We ran SevenNet-l3i5 (machine-learned potential) on the (010) surface plane of lanthanum borate (LaBO$_{3}$) (Pnma, #62) (7.6 Å film) and found that its surface energy is 1.10 J m-2. When the (010) surface of MgGeAs2 (Pna21) (12.6 Å film) is calculated with HSE06@PBE, the conduction band minimum below the vacuum level is 3.92 eV.